First-principles data

According to PBEsol, ferroelectric Pca21-phase ZrO<sub>2</sub> with uncompensated V_O (1.56% of O sites) (film normal (001), 0% biaxial strain, Zr<sub>32</sub>O<sub>63</sub> supercell, collective polarization reversal through the tetragonal phase) (remark: the same calculation in r2SCAN+rVV10 missed its lab check; real films switch at far lower fields) has an E<sub>c</sub> (intrinsic, max. path slope, forward) of 10.5 MV/cm and an intrinsic coercive field from the maximum slope of the switching path, backward of 10.6 MV/cm.

At the r2SCAN level, polar orthorhombic (Pca21) HfO<sub>2</sub> with Sr on 6.25% of the cation sites and compensating vacancies on 3.12% of the O sites ((111) epitaxial film, biaxial strain of +2%, alloy modelled by one Hf<sub>30</sub>Sr<sub>2</sub>O<sub>62</sub> SQS, spatially uniform switching where the spacer layers turn polar and the polar layers turn into spacers) (remark: the same calculation in r2SCAN+rVV10 missed its lab check; the polar phase is strongly distorted; real films switch at far lower fields) shows an E<sub>c</sub> (intrinsic, max. path slope, forward) of 6.7 MV/cm and an intrinsic coercive field from the maximum slope of the switching path, backward of 6.9 MV/cm.